crystal; system; theory; remark; charge state with the lowest formation energy at every Fermi level in the GaN gap [e]
an N dangling bond (backed by three Ga) with added H near the interface of Si3N4 on GaN(1-100); 0.8 Å into the GaN from interface 1; DFT (r2SCAN); "one site in one model; shallow levels aren't counted; a lower structure may be missing"; 0.00
O vacancy decorated with 2 F atoms in the interfacial region of Al2O3 on GaN(0001); depth 1.1 Å in a-Al2O3 from interface 2 with the N face (000-1) of GaN; DFT (r2SCAN); "one site in one model; shallow levels aren't counted"; 0.00